Crystal, Space group, System, Method, Remark, Result
theta-Al2Cu, -, "neutral aluminum on the copper site, 24-atom cell, Al-rich", LDA, doubtful: it includes the strain energy of another functional's geometry, formation energy 0.16 eV
Ni3Zn2Ga, P4/mmm, "(110) surface, 3.9 Å film", r2SCAN, -, work function 4.55 eV